Calculated properties

At the PBE level, FeCoB2 (010) in Amm2, #38 (4.3 Å film) shows a net magnetic moment μ of 0.55 μB/atom.
According to PBEsol, the (111) face of potassium hexachloromolybdate(IV) in Fm-3m, #225 (11.2 Å film) has a net magnetic moment μ of 0.22 μB/atom.
According to PBEsol, tapiolite ferrous tantalate (100) (4.8 Å film) has a net magnetic moment μ of 0.44 μB/atom.
At the PBEsol level, a (001) film of TiCu2 (about 9 Å thick (on the ordered crystal's own axes), with Co for the outermost Cu) shows a net magnetic moment μ of 0.14 μB/atom.
According to LDA (VWN), a sheet of 2H-VS2 in P63/mmc (4 layers) has a net magnetic moment μ of 0.00 μB/atom.
According to LDA, B20 manganese silicide in P2_13, #198 has a net magnetic moment μ of 0.34 μB/atom. Measurements on it find a saturation moment per atom of 0.2 μB (B20, spontaneous moment per Mn; helimagnetic in zero field).
According to PBEsol, the (110) face of tetrataenite (NiFe) (5.2 Å film) has a net magnetic moment μ of 1.77 μB/atom.
According to PBE, β-iron monoboride (001) in Pnma, #62 (6.0 Å film) has a net magnetic moment μ of 0.90 μB/atom.